Calculated properties

* Al2 Ca2 S2 Se3 (P-3m1, trigonal): rev-vdW-DF2 hole mass (harmonic mean over directions) 0.632 m_e
* Na4GaCl5 (C2/m), -1% biaxial strain in the (001) plane: r²SCAN hole mass (harmonic mean over directions) 2.184 m_e, energy relative to the unstrained cell 1.013 meV/atom, mean in-plane stress, positive in tension -0.499 GPa
* N (P-1, triclinic), uniaxial [010] strain of -0.75%: GAM (remark: doubtful) hole mass (harmonic mean over directions) 5.098 m_e
* Al1 H12 N1 Si3 (R3m, rhombohedral): mTASK (remark: doubtful) hole mass (harmonic mean over directions) 3.370 m_e